Calculated properties

bare Si(100), with buckled dimers (p(2×2)), surface Si atom (bonded to 3 Si, and to Hf of the adsorbate; 0.2 Å below the adsorbate-free surface's top heavy atom; one of 2 alike) beside reacted HfCl4 (split into Cl2Hf (on Si) and 2 × Cl (on Si)), coverage 0.85 per nm² by PBEsol ΔSCF on r2SCAN+rVV10 geometries (remark: its lab check passed, but had no case like this; other products may be lower) -> Si 2p3/2 XPS binding energy referred to the vacuum level of the surface before adsorption and calibrated to a single measured peak 104.06 eV, Si 2p3/2 CLS relative to the substrate component -0.28 eV